{"compound": "YCuSnSe2S", "space_group": "Cc, No. 9", "system": "-1.2% (100) biaxial strain", "method": "PBEsol", "low-frequency dielectric constant": 44.1}
{"compound": "CsCP", "space_group": "R3m", "method": "PBEsol", "low-frequency dielectric constant": 4.9}
{"compound": "Rb2SO2F4", "space_group": "I4/mmm", "method": "r²SCAN+D3(BJ)", "low-frequency dielectric constant": 5.3}
{"compound": "La4Sc2O9", "space_group": "P-3m1, No. 164", "method": "PBEsol", "low-frequency dielectric constant": 33.1}
{"compound": "Cd6HfO8", "space_group": "Fm-3m, No. 225", "method": "r²SCAN+D3(BJ)", "remark": "doubtful", "low-frequency dielectric constant": 14.9}
{"compound": "LiSc2BiO6", "space_group": "R3, No. 146", "method": "r²SCAN", "low-frequency dielectric constant": 16.1}
{"compound": "SiGeO4", "space_group": "Cc", "method": "r²SCAN", "low-frequency dielectric constant": 4.3}
{"compound": "TiSi3C4", "space_group": "Pmm2, No. 25", "system": "-0.5% (001) biaxial strain", "method": "r²SCAN", "low-frequency dielectric constant": 13.7}